Computed values

When a PbO (100)/Ba2MgWO6 (111) heterostructure is calculated with r²SCAN+rVV10 with HSE06 band edges, the band offset VBM(PbO) − VBM(Ba2MgWO6) is 0.456 eV and the band offset CBM(PbO) − CBM(Ba2MgWO6) is -0.933 eV.

We ran r²SCAN+rVV10 on HfO2 (001) [Pbca] grown on Rb2TeCl6 (100), coincidence cell 2 and found that its work per unit area to separate the interface into two free surfaces is 0.475 J m⁻², its shortest interatomic distance across the interface is 2.60 Å and its interfacial dipole is 3.41 eV.